DFT results

We ran HSE06 hybrid DFT on Ca3In2O6 [Pbam, No. 55] and found that its calculated minimum direct energy gap is 3.96 eV.
We ran r2SCANh on Zn2SnSiAs4 [I-4, No. 82] and found that its calculated minimum direct energy gap is 1.51 eV, its calculated electronic band gap E_g with SOC included is 1.40 eV, its mass density is 5.16 g cm⁻³ and its energy relative to the most stable decomposition products is 7 meV atom⁻¹.
When CuInSiSe4 [I-4, No. 82] is calculated with HSE06 hybrid DFT, the calculated minimum direct energy gap is 2.15 eV.
We ran HSE06 hybrid DFT on SrZr(BO3)2 [R-3, No. 148] and found that its calculated minimum direct energy gap is 6.53 eV, its calculated electronic band gap E_g with SOC included is 6.53 eV, its mass density is 4.01 g cm⁻³ and its energy relative to the most stable decomposition products is -5 meV atom⁻¹.
Measurements on GaSbO4 (tetragonal, P42/mnm) find a density of 6.57 g/cm³ (powder, from lattice parameters, X-ray density). We ran r2SCANh on gallium antimonate [Cmmm, No. 65] and found that its calculated minimum direct energy gap is 3.00 eV, its calculated electronic band gap E_g with SOC included is 3.01 eV, its mass density is 6.64 g cm⁻³ and its energy relative to the most stable decomposition products is -102 meV atom⁻¹.
We ran HSE06 hybrid DFT on BaAg4Se3 [Cmcm, No. 63] and found that its calculated minimum direct energy gap is 0.81 eV.
When Sr2La2O5 [Cmcm, No. 63] is calculated with r2SCAN+rVV10, the calculated minimum direct energy gap is 3.55 eV.
We ran HSE06 hybrid DFT on calcium tellurate [Pbcn, No. 60] and found that its calculated minimum direct energy gap is 4.41 eV.
In the lab, SrAl4O7 (C2/c) shows an optical gap of 5.11 eV (powder, doped with 15% Dy3+, combustion synthesis, UV absorption). In the lab, SrAl4O7 (β, orthorhombic, Cmme) shows a density of 4.84 g/cm³ (single crystal, X-ray density, phase prepared at high pressure). When SrAl4O7 [C2/c] is calculated with HSE06 hybrid DFT, the calculated minimum direct energy gap is 5.55 eV, the calculated electronic band gap E_g with SOC included is 5.55 eV, the mass density is 3.25 g cm⁻³ and the energy relative to the most stable decomposition products is 1 meV atom⁻¹.
In the lab, PbTi3O7 (P21/m) shows a density of 5790 kg/m³, or 5.79 g/cm³ (monoclinic). We ran r2SCANh on PbTi3O7 [P2_1/m, No. 11] and found that its calculated minimum direct energy gap is 3.53 eV, its calculated electronic band gap E_g with SOC included is 3.18 eV, its mass density is 5.79 g cm⁻³ and its energy relative to the most stable decomposition products is -8 meV atom⁻¹.
We ran HSE06 hybrid DFT on Rb2KCrCl6 [Fm-3m, No. 225] and found that its calculated minimum direct energy gap is 4.22 eV, its mass density is 2.62 g cm⁻³ and its energy relative to the most stable decomposition products is 19 meV atom⁻¹.
We ran HSE06 hybrid DFT on Pb2MgUO6 [P2_1/c, No. 14] and found that its calculated minimum direct energy gap is 2.81 eV and its calculated electronic band gap E_g with SOC included is 2.54 eV.